Computed values

formula; case; theory; remark; result
interstitial fluorine near the interface between amorphous Al2O3 and the underlying amorphous InGaZn4O7; 0.3 Å into the amorphous Al2O3 from interface 1, bonded to 2 Al at charge +3, bonded to 1 Al + 1 Zn at charge -1, Fermi level at the VBM of amorphous InGaZn4O7, against F2 molecules; r2SCAN; "one site in one model; not checked against measurements"; "formation energy, charge state 0 -0.65 eV; formation energy, charge state -1 -0.50 eV"
CH3CHI on the (0001) face of ruthenium precovered by N,N′-dimethylacetamidinate at 3.1 per nm²; 1.59 nm² cell, Me-amd: N,N'-dimethylacetamidinate; optB88-vdW//rev-vdW-DF2; the same calculation in rev-vdW-DF2 missed its lab check on clean surfaces; formation energy referenced to gas-phase CH4, HI and H2 2.59 eV
interstitial H near the interfaces of the Hf0.5Zr0.5O2/SiO2 stack on Si(001); 0.7 Å into the amorphous SiO2 from interface 2, the first interface of SiO2 with Hf0.5Zr0.5O2, bonded to 1 O at charge +1, bonded to 1 Hf + 1 Zr at charge -1, Fermi level at the VBM of Si, against H2 molecules; HISS; "one site in one model; the H stays a proton, with its electrons on the stack's own atoms; not checked against measurements"; formation energy, charge state 0 1.34 eV
near-interface Si vacancy in HfO2/Si(001); 1.6 Å into the Si from interface 2, the lower (001) face of Si against HfO2, at a site bonded to 4 Si, Fermi level at the VBM of Si, against Si; HSE06; "one site in one model; includes a wider rearrangement of the stack; a charge may be bound only by the small cell; not checked against measurements"; formation energy, charge state -1 3.25 eV
SiH adsorbed on the Si-terminated Mo3Si(110) surface pre-covered by 5.9 O nm⁻²; 1.35 nm² surface supercell; rev-vdW-DF2; this method missed its lab check on clean surfaces; E_f (vs. SiH4(g), H2(g)) -0.52 eV
atomic hydrogen adsorbed on the Al-terminated (110) surface of Al3Ti with 8.6 preadsorbed iodine atoms per nm²; 1.4 nm² surface supercell; optB88-vdW//rev-vdW-DF2; "the same calculation in rev-vdW-DF2 missed its lab check on clean surfaces; the surface itself rearranges; the layer rearranges into a lower form than its reference; an adsorbed state may be short-lived; the search may have missed a lower arrangement of the layer; may include a further rebuilding of the surface"; "reaction energy of formation from gaseous H2 -0.27 eV; weakening of adsorption relative to the clean surface (positive if weaker) -0.13 eV"
interstitial oxygen near the interface between amorphous HfO2 and the underlying amorphous Al2O3; 3.2 Å into the amorphous HfO2 from interface 2, bonded to 1 Al + 1 Hf + 1 O at charge +2, bonded to 1 Al + 2 Hf at charge -2, Fermi level at the VBM of amorphous HfO2, against O2 molecules; HISS; "one site in one model; its depth differs with its charge; not checked against measurements"; formation energy, charge state -2 5.45 eV
Hf replacing Si near the interface of (100)-oriented orthorhombic Hf0.5Zr0.5O2 on amorphous SiO2; 2.1 Å into the amorphous SiO2 from interface 2, at a site bonded to 4 O, Fermi level at the VBM of orthorhombic Hf0.5Zr0.5O2, against hcp Hf and Si; HISS; "one site in one model; includes a wider rearrangement of the stack; its depth differs with its charge; a hybrid's energy for a metal is a doubtful reference; not checked against measurements"; formation energy, charge state +2 -5.40 eV
Cl interstitial in amorphous InGaZnO4 (cooling rate 3 K/ps); at a site where it rests at charge -1 as a chloride ion, with Cl bonded to Ga at 2.43 Å, In at 2.60 Å, Zn at 2.71 Å, Fermi level at the conduction band minimum, against ½Cl2; HSE06 (relaxed in HSE06); "a learned potential made the glass; not checked against measurements; one site in one model; includes a lasting rearrangement of the glass"; formation energy of the defect in the -1 charge state -0.79 eV
Rh(C2H4)2 adsorbate on the RhAl(110) slab with mixed Al–Rh termination and a pre-existing adlayer of 5.9 AlCl units per nm²; 1.01 nm² surface supercell; rev-vdW-DF2; this method missed its lab check on clean surfaces; "ΔE_f (vs. Rh(s), CH4(g), H2(g)) 2.82 eV; weakening of adsorption relative to the clean surface (positive if weaker) -0.40 eV"
Ga_As near the Al2O3/In0.5Ga0.5As(110) interface; 5.1 Å into the In0.5Ga0.5As from interface 1, the upper (110) face of In0.5Ga0.5As against Al2O3, at a site bonded to 2 Ga + 2 In, Fermi level at the VBM of In0.5Ga0.5As, against α-Ga and grey As; HSE06; "one site in one model; a hybrid's energy for a metal is a doubtful reference; not checked against measurements"; "formation energy, charge state +2 2.73 eV; formation energy, charge state +1 2.46 eV; formation energy, charge state 0 2.36 eV; formation energy, charge state -1 2.66 eV; formation energy, charge state -2 3.24 eV"
NH2 adsorbed on Mo(321) precovered with 14.4 NH per nm²; 1.11 nm² cell; optB88-vdW//rev-vdW-DF2; "the same calculation in rev-vdW-DF2 missed its lab check on clean surfaces; the search may have missed a lower arrangement of the layer"; "E_f (vs. NH3(g), H2(g)) -1.34 eV; weakening of adsorption relative to the clean surface (positive if weaker) 0.41 eV"